According to DFT-PBEsol, Ag₂Au₂SbSn (P4mm, no. 99) has a formation energy of -0.1 eV per atom.